DFT results

GeTi2O6 (C2)
functional: GGA-PBE
calculated band gap: 3.74 eV

In3GaN4 (Pm), (001) in-plane biaxial strain of -1%
functional: PBEsol+D3(BJ)
remark: doubtful: so small a gap may close between the k-points
calculated band gap: 0.09 eV

Hf2Ti3CN4 (R3m), (0001) in-plane biaxial strain of -3%
functional: r2SCAN meta-GGA
calculated band gap: 0.00 eV

BiSbTe3 (Pmc2_1), (001) in-plane biaxial strain of +0.8%
functional: HSE06@PBE
calculated band gap: 0.72 eV